According to r²SCAN, AuRh5Sc2B2 (P4/mbm) has a cell volume per atom of 13.7 Å^3/atom.

At the r²SCAN level, pyrochlore Ca2Sb2O7 shows a ratio of bulk modulus to shear modulus of 1.56, a longitudinal elastic wave velocity (v_l) of 7.61 km s⁻¹, a transverse elastic wave velocity v_t of 4.47 km s⁻¹, a v_m of 4.96 km s⁻¹, a Debye temperature of 635 K and a minimum lattice thermal conductivity κ_min of 1.7 W/(m·K).

According to r²SCAN, AlZr2Sb3 (P-4m2) has an optical reflectivity R at 450 nm of 48 %, an optical reflectivity R at 550 nm of 46 %, an optical reflectivity R at 633 nm of 42 % and an optical reflectivity R at 650 nm of 42 %.

According to r2SCAN+U, ordered CeOI0.5Br0.5 (P4mm) has an electron effective mass of 2.80 m_e.

At the r2SCAN + SOC level, PbFr2O3 (Cmcm) shows a SOC-induced valence-band spin splitting of 0.00 meV, a k-linear spin-splitting coefficient of the valence band of 0.00 eV Å, a conduction band spin-splitting energy of 0.00 meV and a spin-splitting parameter α of the conduction band of 0.00 eV Å.

At the r2SCAN+rVV10 level, C7H8IN (P212121) shows a NN H–N separation of 1.01 Å, a NN C–H separation of 1.08 Å, a nearest-neighbour C–C distance of 1.39 Å, a NN C–N separation of 1.39 Å and a NN C–I separation of 2.11 Å.

At the r²SCAN level, Mg2PdBi2 (Ibam) shows an imaginary part of the dielectric constant due to interband transitions at 3 eV of 16 and an imaginary part of the dielectric constant due to interband transitions at 5 eV of 7.1.

According to r2SCAN shifted to the HSE06 gap, ordered Ta0.5Nb0.5O2 (C2/m) has a calculated E_onset − E_g of 0.31 eV, a photon energy at which the direct absorption coefficient reaches 10 μm⁻¹ of 1.36 eV, an α at 589 nm (direct transitions only) of 9.5 per μm and a photovoltaic efficiency limit of a 0.5 μm film from direct optical transitions of 21.4 %.